{"compound": "HF on α-cristobalite SiO2(101) with 4.9 single silanols per nm²", "system": "coverage 0.61 per nm², intact", "method": "CCSD(T)-corrected RPA+rSE//r2SCAN+rVV10", "remark": "not checked against measurements", "ΔE_ads (negative means binding) [eV]": -0.62}
{"compound": "Ta solute at the Σ7(0001) twist GB in hcp Ru", "system": "substituting for Ru, 2.26 solute atoms per nm²", "method": "r²SCAN", "remark": "the solute changed the boundary's structure", "d_min(Ta-Ru) [Å]": 2.63, "Bader-analysis charge state of the tantalum solute (negative = electrons gained) [e]": 1.38, "Δδ_n (normal expansion, relative to clean GB) [Å]": 0.07}
{"compound": "amorphous InGaZnO4", "system": "Zn atom (bonded to 4 O; 2.99 Å from the defect) at an O vacancy holding one H (charge +1; as H on metal; the missing O was bonded to 2 In, 1 Ga and 1 Zn; nearest metals Ga at 1.7 Å, In at 2.4 Å, Zn at 2.6 Å, In at 2.8 Å and Zn at 3.2 Å)", "method": "HSE06 on r2SCAN geometries", "remark": "such values missed their lab check; a learned potential made the glass", "⁶⁷Zn quadrupolar coupling constant C_Q [MHz]": 18.2}
{"compound": "m-hafnium dioxide", "system": "interstitial Hf (Hf_i), charge -1, spin 1/2, about C1 symmetry, nucleus: Hf with 7 O at 2.03 to 2.27 Å, 5.09 Å from the atom with the most spin", "method": "HSE", "remark": "hardly checked against measurements for such a metal; the orbital term is left out, and may be large; the isotropic part lacks core polarization", "smallest-magnitude principal value of the ¹⁷⁷Hf hyperfine tensor [MHz]": 10.4, "principal component of A(¹⁷⁷Hf) with the second-largest magnitude [MHz]": 11.2, "¹⁷⁷Hf HFC principal value A_ii (greatest in magnitude) [MHz]": 11.6}